Calculated properties

Within PBEsol, Al₅PAs₃Sb in Imm2, orthorhombic (remark: without LO-TO splitting) is found to have a highest Γ-point phonon frequency of 413 cm-1. FePdSe₄ in P-1, triclinic was studied in PET-OMat-S (machine-learned potential), where its formation enthalpy equals -0.28 eV atom⁻¹. Within vdW-DF2, CaZn7O12 in Im-3 (+3% biaxial strain in the (001) plane) is found to have a D(E) averaged from about 0.4 eV below to about 0.4 eV above EF of 0.879 states/eV per atom. Within HSE06, SnZn₇S₇Se in P3m1, trigonal is found to have a theoretical E_gap of 0.91 eV. Within MS1, SrFeBi₂O₆ in R3, rhombohedral is found to have a total magnetic moment per atom of 0.40 μB per atom. Within r2SCAN+D3(BJ), CH₃Cl in P2₁/c, monoclinic is found to have a theoretical E_gap of 5.85 eV. Within PBEsol, LuAlB₂O₆ in R-3, rhombohedral is found to have a GH of 92.30 GPa, a Young's modulus E in the Hill approximation of 237.2 GPa, a single-crystal elastic constant C11 of 388.1 GPa, a single-crystal elastic constant C12 of 132.8 GPa and a single-crystal elastic constant C13 of 110.2 GPa. Within HSE06+D3, CO2 in Pbcn (-0.75% biaxial strain in the (100) plane) is found to have a softest optical mode frequency at q = 0 (negative if unstable) of 26.43 cm-1. Within PBEsol, Co3P in I-4 is found to have a formation enthalpy of -0.42 eV atom⁻¹. Ti₅Cr₃ in P4/mmm, tetragonal was studied in PET-OMat-S (machine-learned potential) (remark: without LO-TO splitting), where its highest Γ-point phonon frequency equals 264 cm-1. Mg4La4BiAs3O2 in Amm2 (on the lattice of Mg4La4BiSb3O2) was studied in optB86b-vdW, where its D(E) averaged from about 0.4 eV below to about 0.4 eV above EF equals 0.508 states/eV per atom. Cd₄ZnSTe₄ in R3m, rhombohedral was studied in PBEsol, where its mean atomic volume equals 30.9 Å³ per atom. Mn₅MoSi₂ in P-4m2, tetragonal was studied in r2SCAN (remark: doubtful), where its total magnetic moment per atom equals 0.91 μB per atom. NiAs-type MgS was studied in PET-OMAD-S (machine-learned potential), where its elastic-constant Debye temperature TD equals 506.1 K. LaLiCdAs₂ in P3m1, trigonal was studied in PET-OMAD-S (machine-learned potential), where its compression modulus equals 60 GPa. SrTeF6 in C2/m was studied in PBEsol, where its theoretical E_gap equals 4.38 eV. Within r2SCAN+D3(BJ), TaW3S5Te3 in P3m1 (-0.75% biaxial strain in the (0001) plane) is found to have a mean atomic volume of 20.6 Å³ per atom. NOClF₄ in I4cm, tetragonal (pressurized to 1 GPa) was studied in PBEsol+D3(BJ), where its direction-averaged hole mass mh (harmonic mean) equals 4.891 m_0. Mg₂CdZnO₄ in P3m1, trigonal was studied in rSCAN, where its theoretical Eg^dir equals 1.210 eV. VSnNbS6 in R3 was studied in rev-vdW-DF2, where its crystallographic density Dx equals 4.075 g cm⁻³, its mean nearest-neighbour (NN) spacing equals 2.374 angstrom, its a equals 6.183 angstrom, its c lattice constant equals 16.80 angstrom and its mean Sn-site bond distance (CN = 6) equals 2.636 angstrom. Within HSE06, Zr₂CrWTa₄C₈ in P-1, triclinic (ε_biax = +1.5% in the (001) plane) is found to have a D(E) averaged from about 0.4 eV below to about 0.4 eV above EF of 0.245 states/eV per atom, an electron spin polarization in an energy window around EF of -5.55 %, a maximum atom-resolved spin moment of 2.618 μB, a strain energy per atom of 10.10 meV/atom and an avg. in-plane stress (+ = tension) of 9.453 GPa. CdSnZn₂Te₄ in I-4, tetragonal (ε_biax = +1.5% in the (001) plane) was studied in r2SCAN, where its strain energy per atom equals 1.585 meV/atom and its avg. in-plane stress (+ = tension) equals 0.483 GPa. Within TM, Be5Fe in F-43m is found to have a D(E) averaged from about 0.2 eV below to about 0.2 eV above EF of 0.507 states/eV per atom, an electron spin polarization in an energy window around EF of -67.50 % and a maximum atom-resolved spin moment of 1.497 μB. ZrTi₄S₁₀ in P-3m1, trigonal was studied in rVV10, where its softest optical mode frequency at q = 0 (negative if unstable) equals 20.34 cm-1. Within r2SCAN, ZrMo2CrN4 in P3m1 (remark: doubtful: two programs disagree under PBEsol) is found to have a c lattice constant of 11.09 angstrom and a mean Zr-site bond distance (CN = 6) of 2.302 angstrom. alpha-O in C2/m (-1.5% biaxial strain in the (100) plane) was studied in rVV10+SOC, where its total magnetic moment per atom equals 1.00 μB per atom. Within r2SCAN, Cu₄Zn₂SiGeS₈ in Amm2, orthorhombic is found to have an a of 7.429 angstrom, a unit cell dimension b of 7.426 angstrom, a c lattice constant of 10.55 angstrom, a crystallographic density Dx of 4.233 g cm⁻³ and a mean nearest-neighbour (NN) spacing of 2.235 angstrom. Within WC, Sc₂FeCo₃ in R-3m, rhombohedral is found to have a total magnetic moment per atom of 0.70 μB per atom. Within r2SCAN, Ag₂BaNb₂O₇ in I4/mmm, tetragonal is found to have a crystallographic density Dx of 6.346 g cm⁻³, a mean nearest-neighbour (NN) spacing of 2.108 angstrom, an a of 4.005 angstrom, a c lattice constant of 21.23 angstrom and a mean Ag-site bond distance (CN = 4) of 2.378 angstrom. Within PBEsol, La2SbSe in Fd-3m (+1.2% biaxial strain in the (001) plane) is found to have a theoretical E_gap of 0.00 eV. Ti4NbCu3 in P4/mmm was studied in MACE-MPA-0 (machine-learned potential) (remark: doubtful: it relaxed to a cell whose proportions differ from the given one's by over 8%), where its GH equals 23.42 GPa, its Young's modulus E in the Hill approximation equals 65.61 GPa, its single-crystal elastic constant C11 equals 127.8 GPa, its single-crystal elastic constant C12 equals 122.3 GPa, its single-crystal elastic constant C13 equals 98.82 GPa and its single-crystal elastic constant C33 equals 112.8 GPa. Within MACE-MPA-0 (machine-learned potential), Mo₂Sb₃ in R-3c, rhombohedral is found to have a single-crystal elastic constant C44 of 85.11 GPa and a Poisson's ratio (Voigt–Reuss–Hill average) of 0.366.